[RPBE] CoPd (space group Cmcm), (111) surface: ΔE_H (RPBE) = -0.23 eV
[RPBE] CuGe2As3 (space group Cc): ΔE_H (RPBE) = -0.42 eV
[RPBE] Fe3Pd (100) surface (space group Pm-3n): ΔE_H (RPBE) = -0.41 eV, ΔE_N (RPBE) = -0.58 eV, ΔE_H* − ΔE_N* (RPBE) = 0.17 eV
[RPBE] CoPt8 (301) surface (space group I4/mmm), slab: large: ΔE_H (RPBE) = -0.35 eV, ΔE_O (RPBE) = 1.19 eV, ΔE_H* − ΔE_O* (RPBE) = -1.54 eV